Computed values

strontium cobalt oxide (SrCo2O3) in Cmmm, (010) in-plane biaxial strain of -0.8% by GGA-PBE => mean density of states in a window of roughly ±0.2 eV centred on EF 0.911 states/eV per atom, spin polarization near the Fermi level -70.37 %, maximum local spin moment 1.462 μB, total energy per atom referenced to zero strain 1.120 meV/atom, average in-plane normal stress (+ tensile, − compressive) -1.121 GPa